Task: estimate the PBE0 result for cubic CeO2.
Answer: compression modulus 209 GPa
Experiment gives CeO2 (Fm-3m) a bulk modulus of 230 GPa (fluorite, pressure derivative 4, diamond anvil cell compression).

Q: What does vdW-DF-cx give for gupeiite (Fe3Si)?
A: The compression modulus is 233 GPa.